Tl12PoS5 in C2/m, monoclinic
functional: r2SCAN+rVV10
plasma frequency: 0.89 eV
rms Fermi velocity: 4.44 ×10⁵ m/s
resistivity times mean free path: 279 ×10⁻¹⁶ Ω m²
lowest plasma frequency: 0.79 eV
highest plasma frequency: 1.06 eV
resistivity times mean free path along best axis: 213 ×10⁻¹⁶ Ω m²

BaCuAuSn2 in I-4m2, tetragonal
functional: DFT (r2SCAN)
nearest neighbours (Au–Sn): 2.72 Å
nearest neighbours (Cu–Sn): 2.72 Å
nearest neighbours (Ba–Cu): 3.68 Å

TiFePd4 in Cmmm, orthorhombic
functional: DFT (r2SCAN)
states at the Fermi level per eV per atom of its element (Ti 3d): 0.87
states at the Fermi level per eV per atom of its element (Fe 3d): 0.74
states at the Fermi level per eV per atom of its element (Pd 4d): 0.25

CaAg3 in Pmmn
functional: DFT (r2SCAN)
resistivity times mean free path along worst axis: 15.1 ×10⁻¹⁶ Ω m²

Sr8AgZn2 in C2/m, monoclinic
functional: DFT (r2SCAN)
bulk modulus: 17 GPa

RbNaZn2P2 in P-3m1, trigonal
functional: DFT (r2SCAN)
distance to the next valence band: 0.00 eV

KNd(SO4)2 in P21/c, monoclinic
functional: DFT (r2SCAN)
remark: 4f levels left out
energy above hull: 0.0 meV/atom
density: 3.79 g/cm³
measured: KNd(SO4)2 (triclinic, P-1): density = 3.7 g/cm³ (pycnometry)

RbKAgI3 in P21/m, monoclinic
functional: r2SCAN+rVV10
theoretical band gap: 2.97 eV

Ca9Ge3N2 in P-3m1, trigonal
functional: DFT (r2SCAN)
field gradient Vzz (N): 0.08 ×10²¹ V/m²
field gradient's asymmetry (N): 0.00
quadrupole coupling size (N): 0.040 MHz
highest NQR line (N): 0.030 MHz

C12H14Cl4N2O2U in P-1
functional: r2SCAN+rVV10
elastic constant (C24): 0.4 GPa
elastic constant (C25): -2.1 GPa
elastic constant (C26): 3.1 GPa
elastic constant (C34): 2.4 GPa
elastic constant (C35): -6.0 GPa
elastic constant (C36): 1.4 GPa

Nd4GaSbS9 in Aea2, orthorhombic
functional: DFT (r2SCAN)
energy of formation: -1.80 eV per atom

beta-BIBO
functional: DFT (r2SCAN)
distance to the next valence band: 0.00 eV